First-principles data

W2RuIr (C2/m) by MS-B86bl (remark: doubtful: it includes the strain energy of another functional's geometry) → mixing enthalpy with respect to Pmma WIr and Pmma WRu -11.59 meV per atom